Computed values

According to HSE06 hybrid DFT, BaAu₂B₂ (space group I4/mmm) has an electronic density of states near the Fermi level (within about 0.2 eV) of 0.278 states/eV per atom. At the AM05 level, Sn₃C (space group R3̄m) shows an electronic density of states near the Fermi level (within about 0.2 eV) of 0.390 states/eV per atom, a direction-averaged Drude plasma frequency of 7.750 eV, an ab-plane unscreened plasma frequency of 8.187 eV, a Drude plasma energy ħω_p along the c axis of 6.794 eV, a (ρλ)_avg over directions of 9.681 10⁻¹⁶ Ω m² and an in-plane ρλ product of 9.095 10⁻¹⁶ Ω m². At the DFT-LDA level, MoTi₃C₄ (space group I4/mmm) shows an electronic density of states near the Fermi level (within about 0.2 eV) of 0.295 states/eV per atom. According to MN12-L, ScZrRuFe (space group F4̄3m) (-0.75% biaxial strain parallel to (001)) has an electronic density of states near the Fermi level (within about 0.2 eV) of 0.423 states/eV per atom and a ⟨vF⟩ of 6.451 10⁵ m/s. According to HSEsol+SOC, Ta2Sn (space group P63/mmc) (on the lattice of Ta2Al) has an electronic density of states near the Fermi level (within about 0.2 eV) of 0.528 states/eV per atom. According to r2SCAN meta-GGA, Ta5Nb (space group P4/mmm) has an electronic density of states near the Fermi level (within about 0.2 eV) of 1.334 states/eV per atom. At the TM level, Zr₄N₃O (space group Cmmm) shows an electronic density of states near the Fermi level (within about 0.2 eV) of 0.376 states/eV per atom. At the r2SCAN meta-GGA level, Pb₃SnO (space group Pm3̄m) (keeping the Ca₃SnO lattice) shows an electronic density of states near the Fermi level (within about 0.2 eV) of 0.187 states/eV per atom. According to DFT (PBEsol), TaRu3In2 (space group P4/mmm) has an electronic density of states near the Fermi level (within about 0.2 eV) of 0.436 states/eV per atom. At the mBEEF level, Zr2NiIn (space group P4/mmm) (remark: doubtful) shows an electronic density of states near the Fermi level (within about 0.2 eV) of 0.971 states/eV per atom. According to WC, Ti₃TaZn₂ (space group P3̄m1) (keeping the Ti₃TaSn₂ lattice) has an electronic density of states near the Fermi level (within about 0.2 eV) of 1.445 states/eV per atom. According to r2SCAN meta-GGA, ZrNb₂W (space group P4/mmm) has an electronic density of states near the Fermi level (within about 0.2 eV) of 1.280 states/eV per atom, a ⟨vF⟩ of 4.139 10⁵ m/s, a direction-averaged Drude plasma frequency of 6.244 eV, an ab-plane unscreened plasma frequency of 6.694 eV, a Drude plasma energy ħω_p along the c axis of 5.228 eV and a (ρλ)_avg over directions of 6.305 10⁻¹⁶ Ω m².